Calculated properties

1. indium phosphide (InP) in F4̄3m, stretched along [100], otherwise unconstrained: DFT (r2SCAN) d(In–P) of the most stretched bond at tensile strain ε = 27.5% 2.718 Å, d(In–P) of the most stretched bond at tensile strain ε = 30% 2.738 Å, d(In–P) of the most stretched bond at tensile strain ε = 32.5% 2.756 Å, d(In–P) of the most stretched bond at tensile strain ε = 35% 2.774 Å, d(In–P) of the most stretched bond at tensile strain ε = 37.5% 2.789 Å, d(In–P) of the most stretched bond at tensile strain ε = 40% 2.797 Å